DFT results

- monoclinic NbInCa$_2$O$_6$ (No. 14), at 300 K: r²SCAN cutoff frequency for 50% of the phonon heat transport in 100 nm grains 83 cm-1, cutoff frequency for 90% of the phonon heat transport in 100 nm grains 253 cm-1
- Y6Al2SiS14 (P3), at 300 K: r²SCAN cutoff frequency for 50% of the phonon heat transport in 100 nm grains 47 cm-1, cutoff frequency for 90% of the phonon heat transport in 100 nm grains 111 cm-1
- Er3Cu3Sb4 (I-43d), at 300 K: r²SCAN cutoff frequency for 50% of the phonon heat transport in 100 nm grains 45 cm-1, cutoff frequency for 90% of the phonon heat transport in 100 nm grains 124 cm-1
- orthorhombic ZrSrSe$_3$ (No. 62), at 300 K: r2SCAN+rVV10 cutoff frequency for 50% of the phonon heat transport in 100 nm grains 60 cm-1, cutoff frequency for 90% of the phonon heat transport in 100 nm grains 160 cm-1
- rhombohedral Mn$_5$Sr$_6$O$_{15}$ (No. 155), at 300 K: r2SCAN+U cutoff frequency for 50% of the phonon heat transport in 100 nm grains 67 cm-1, cutoff frequency for 90% of the phonon heat transport in 100 nm grains 303 cm-1
- orthorhombic BiMn$_2$O$_6$P (No. 62), at 300 K: r2SCAN+U cutoff frequency for 50% of the phonon heat transport in 100 nm grains 59 cm-1, cutoff frequency for 90% of the phonon heat transport in 100 nm grains 376 cm-1
- monoclinic Au$_2$CuF$_8$ (No. 14), at 300 K: r²SCAN cutoff frequency for 50% of the phonon heat transport in 100 nm grains 41 cm-1, cutoff frequency for 90% of the phonon heat transport in 100 nm grains 122 cm-1
- rhombohedral CaBa$_2$B$_6$O$_{12}$ (No. 148), at 300 K: r²SCAN cutoff frequency for 50% of the phonon heat transport in 100 nm grains 61 cm-1, cutoff frequency for 90% of the phonon heat transport in 100 nm grains 150 cm-1
- VFeRuAl (F-43m), at 300 K: r²SCAN cutoff frequency for 50% of the phonon heat transport in 100 nm grains 159 cm-1, cutoff frequency for 90% of the phonon heat transport in 100 nm grains 287 cm-1
- tetragonal Ga$_2$CoSe$_4$ (No. 82), at 300 K: r²SCAN cutoff frequency for 50% of the phonon heat transport in 100 nm grains 53 cm-1, cutoff frequency for 90% of the phonon heat transport in 100 nm grains 97 cm-1
- MgIrO4 (Pnc2), at 600 K: r²SCAN cutoff frequency for 50% of the phonon heat transport in 100 nm grains 100 cm-1, cutoff frequency for 90% of the phonon heat transport in 100 nm grains 226 cm-1
- hexagonal Nd$_3$WO$_9$B (No. 173), at 300 K: r²SCAN cutoff frequency for 50% of the phonon heat transport in 100 nm grains 54 cm-1, cutoff frequency for 90% of the phonon heat transport in 100 nm grains 176 cm-1